Calculated properties

formula, method, interfacial energy γ [J/m^2]
film of RhGe on GaAs (001), DFT (r2SCAN), 1.07